[PET-MAD-S 1.6 (machine-learned potential)] orthorhombic Sr₃SiCl₂ [Immm]: G_VRH = 16.90 GPa, Hill-averaged Young's modulus = 41.87 GPa, polycrystalline Poisson's ratio ν (Hill average) = 0.239, v_L (polycrystal) = 3.931 km s⁻¹, aggregate shear-wave velocity V_S = 2.303 km s⁻¹, θ_D from the mean sound velocity = 240.9 K
[HSE06 hybrid DFT] inverse perovskite Ba₃PbO: G_VRH = 27.27 GPa, Hill-averaged Young's modulus = 65.97 GPa, elastic stiffness constant C11 = 69.75 GPa, elastic stiffness constant C12 = 21.91 GPa, elastic stiffness constant C44 = 29.76 GPa, polycrystalline Poisson's ratio ν (Hill average) = 0.210
[EAM (force field)] Co5Pt3Ni6 [P3m1]: G_VRH = 59.22 GPa, Hill-averaged Young's modulus = 160.4 GPa, elastic stiffness constant C11 = 264.6 GPa, elastic stiffness constant C12 = 162.3 GPa, elastic stiffness constant C13 = 126.4 GPa, elastic stiffness constant C33 = 292.6 GPa
[SevenNet-l3i5 (machine-learned potential)] tetragonal BaIrRhSi₂ [I4̄m2]: G_VRH = 35.37 GPa, Hill-averaged Young's modulus = 91.35 GPa, elastic stiffness constant C11 = 149.8 GPa, elastic stiffness constant C12 = 73.31 GPa, elastic stiffness constant C13 = 48.15 GPa, elastic stiffness constant C33 = 74.24 GPa
[EAM (force field)] tetragonal Ag₂Cu₃ [P4/nmm] (remark: doubtful: it relaxed to a cell whose proportions differ from the given one's by over 8%): G_VRH = 32.63 GPa, Hill-averaged Young's modulus = 90.01 GPa, elastic stiffness constant C11 = 196.3 GPa, elastic stiffness constant C12 = 85.36 GPa, elastic stiffness constant C13 = 120.1 GPa, elastic stiffness constant C33 = 119.6 GPa
[PET-OMat-S (machine-learned potential)] orthorhombic Sc₈C₂Bi₃Pb [Amm2]: G_VRH = 38.36 GPa, Hill-averaged Young's modulus = 97.17 GPa, max. Γ phonon freq. (computed cell) = 528.6 cm⁻¹, formation energy referenced to the I4/mmm phases of Sc₄CPb₂ and Sc₄CBi₂ = -4.128 meV/atom, polycrystalline Poisson's ratio ν (Hill average) = 0.266, v_L (polycrystal) = 4.297 km s⁻¹
[SevenNet-l3i5 (machine-learned potential)] orthorhombic Cs₂ZnCl₃F₂ [Amm2]: G_VRH = 5.90 GPa, Hill-averaged Young's modulus = 15.05 GPa, max. Γ phonon freq. (computed cell) = 332.5 cm⁻¹, polycrystalline Poisson's ratio ν (Hill average) = 0.275, v_L (polycrystal) = 2.379 km s⁻¹, aggregate shear-wave velocity V_S = 1.325 km s⁻¹
[PET-MAD-S 1.6 (machine-learned potential)] ScHfIr2 [P4/mmm]: G_VRH = 57.10 GPa, Hill-averaged Young's modulus = 152.8 GPa, elastic stiffness constant C11 = 201.8 GPa, elastic stiffness constant C12 = 107.5 GPa, elastic stiffness constant C13 = 146.2 GPa, elastic stiffness constant C33 = 249.6 GPa
[EAM (force field)] tetragonal Ni₅PtAl₂ [I4/mmm]: G_VRH = 40.54 GPa, Hill-averaged Young's modulus = 110.0 GPa, formation energy referenced to the Pm3̄m phases of Ni₃Al and Pt₃Al = -24.81 meV/atom, polycrystalline Poisson's ratio ν (Hill average) = 0.356, v_L (polycrystal) = 4.472 km s⁻¹, aggregate shear-wave velocity V_S = 2.115 km s⁻¹
[MACE-MPA-0 (machine-learned potential)] tetragonal Y₅Ru₄Ni [P4/mmm]: G_VRH = 49.87 GPa, Hill-averaged Young's modulus = 127.4 GPa, elastic stiffness constant C11 = 200.1 GPa, elastic stiffness constant C12 = 41.46 GPa, elastic stiffness constant C13 = 47.47 GPa, elastic stiffness constant C33 = 184.6 GPa
[GGA-PBEsol] CaSnSe2 [P4/mmm]: G_VRH = 29.31 GPa, Hill-averaged Young's modulus = 74.56 GPa, polycrystalline Poisson's ratio ν (Hill average) = 0.272, v_L (polycrystal) = 4.298 km s⁻¹, aggregate shear-wave velocity V_S = 2.406 km s⁻¹, θ_D from the mean sound velocity = 269.2 K
[PET-OMat-S (machine-learned potential)] rhombohedral Ba₃Ag₇In₂ [R3̄m]: G_VRH = 5.12 GPa, Hill-averaged Young's modulus = 14.59 GPa, polycrystalline Poisson's ratio ν (Hill average) = 0.426, v_L (polycrystal) = 2.357 km s⁻¹, aggregate shear-wave velocity V_S = 0.844 km s⁻¹, θ_D from the mean sound velocity = 95.27 K
[PET-OMat-S (machine-learned potential)] tetragonal HfZr₂AuN [P4/mmm]: G_VRH = 67.73 GPa, Hill-averaged Young's modulus = 178.6 GPa, formation energy referenced to the Pm3̄m phases of Hf₃AuN and Zr₃AuN = -1.978 meV/atom, polycrystalline Poisson's ratio ν (Hill average) = 0.319, v_L (polycrystal) = 4.840 km s⁻¹, aggregate shear-wave velocity V_S = 2.498 km s⁻¹
[SevenNet-0 (machine-learned potential)] monoclinic Zr₄AsSe₂S₃ [C2/m]: G_VRH = 26.93 GPa, Hill-averaged Young's modulus = 70.26 GPa, max. Γ phonon freq. (computed cell) = 294.3 cm⁻¹, formation energy referenced to the C2/m phases of Zr₄AsSe₅ and Zr₄AsS₅ = -9.808 meV/atom, polycrystalline Poisson's ratio ν (Hill average) = 0.305, v_L (polycrystal) = 4.337 km s⁻¹
[SevenNet-0 (machine-learned potential)] Hf2Zr3C5 [C2/m]: G_VRH = 151.9 GPa, Hill-averaged Young's modulus = 377.9 GPa, polycrystalline Poisson's ratio ν (Hill average) = 0.244, v_L (polycrystal) = 7.112 km s⁻¹, aggregate shear-wave velocity V_S = 4.138 km s⁻¹, θ_D from the mean sound velocity = 582.3 K
[PET-MAD-S 1.6 (machine-learned potential)] tetragonal LaRhSn₃ [I4mm]: G_VRH = 21.23 GPa, Hill-averaged Young's modulus = 57.97 GPa, elastic stiffness constant C11 = 102.0 GPa, elastic stiffness constant C12 = 54.43 GPa, elastic stiffness constant C13 = 55.99 GPa, elastic stiffness constant C33 = 109.7 GPa
[PET-OMAD-S+D3(BJ) (machine-learned potential)] monoclinic In₅Ga₃TeSe₇ [Pm]: G_VRH = 17.35 GPa, Hill-averaged Young's modulus = 44.61 GPa, polycrystalline Poisson's ratio ν (Hill average) = 0.286
[PET-OMat-S (machine-learned potential)] cubic Y₃NpSb₄ [Pm3̄m]: G_VRH = 31.19 GPa, Hill-averaged Young's modulus = 79.02 GPa, max. Γ phonon freq. (computed cell) = 158.2 cm⁻¹, formation energy referenced to the Fm3̄m phases of NpSb and YSb = 3.604 meV/atom, polycrystalline Poisson's ratio ν (Hill average) = 0.267, v_L (polycrystal) = 3.791 km s⁻¹
[PET-OMat-S+D3(BJ) (machine-learned potential)] monoclinic HgIn₂PbI₂Cl₂ [Cm]: G_VRH = 6.81 GPa, Hill-averaged Young's modulus = 17.69 GPa, max. Γ phonon freq. (computed cell) = 155.2 cm⁻¹, formation energy referenced to the C2/m phases of HgIn₂PbCl₄ and HgIn₂PbI₄ = 7.785 meV/atom, polycrystalline Poisson's ratio ν (Hill average) = 0.300, v_L (polycrystal) = 1.996 km s⁻¹
[PET-OMAD-S+D3(BJ) (machine-learned potential)] tetragonal Al₂SnSe [I4̄2d]: G_VRH = 22.98 GPa, Hill-averaged Young's modulus = 60.36 GPa, elastic stiffness constant C11 = 73.36 GPa, elastic stiffness constant C12 = 46.29 GPa, elastic stiffness constant C13 = 42.31 GPa, elastic stiffness constant C33 = 76.48 GPa
[MACE-MPA-0 (machine-learned potential)] Y3ZnAl2 [P-3m1]: G_VRH = 37.16 GPa, Hill-averaged Young's modulus = 92.80 GPa, elastic stiffness constant C11 = 122.5 GPa, elastic stiffness constant C12 = 37.28 GPa, elastic stiffness constant C13 = 25.42 GPa, elastic stiffness constant C33 = 132.5 GPa
[SevenNet-0 (machine-learned potential)] monoclinic Fe₃Pd₂Pt₂Ni₂ [Cm] (remark: doubtful: it relaxed to a cell whose proportions differ from the given one's by over 8%): G_VRH = 33.78 GPa, Hill-averaged Young's modulus = 95.18 GPa, max. Γ phonon freq. (computed cell) = 211.4 cm⁻¹, formation energy referenced to the C2/m phases of Fe₃Pt₄Ni₂ and Fe₃Pd₄Ni₂ = -14.89 meV/atom, polycrystalline Poisson's ratio ν (Hill average) = 0.409, v_L (polycrystal) = 4.205 km s⁻¹
[MACE-MPA-0 (machine-learned potential)] monoclinic Sc₃HfTiN₄ [C2/m]: G_VRH = 78.13 GPa, Hill-averaged Young's modulus = 201.6 GPa, max. Γ phonon freq. (computed cell) = 583.8 cm⁻¹, formation energy referenced to the R3̄m phases of Sc₃Hf₂N₄ and Sc₃Ti₂N₄ = 3.885 meV/atom, polycrystalline Poisson's ratio ν (Hill average) = 0.290, v_L (polycrystal) = 6.552 km s⁻¹
[EAM (force field)] triclinic Co₄CuPt₃Ni₆ [P1]: G_VRH = 63.77 GPa, Hill-averaged Young's modulus = 172.3 GPa, max. Γ phonon freq. (computed cell) = 291.4 cm⁻¹, formation energy referenced to the C2/m phases of Co₂Pt₂Ni₃ and Co₂Cu₂Ni₃ = -9.565 meV/atom, polycrystalline Poisson's ratio ν (Hill average) = 0.351, v_L (polycrystal) = 4.679 km s⁻¹